Computed values

adsorbed SiFI₃ on the Si termination of C49-TiSi₂(021) (indexed with a < c < b) was studied in rev-vdW-DF2 (remark: some starts fell apart, so it may be short-lived), where its zero-point energy change on adsorption equals 0.02 eV, its net Bader charge on the adsorbate equals -0.01 e, its work function change on adsorption (one adsorbate per 1.36 nm²) equals 0.06 eV and its highest harmonic wavenumber of the adsorbate equals 856 cm-1.
Within rev-vdW-DF2, SiH₄ adsorbate on NiSi₂(111), Si-terminated is found to have a zero-point energy change on adsorption of 0.03 eV, a net Bader charge on the adsorbate of -0.02 e, a work function change on adsorption (one adsorbate per 1.15 nm²) of -0.04 eV and a highest harmonic wavenumber of the adsorbate of 2173 cm-1.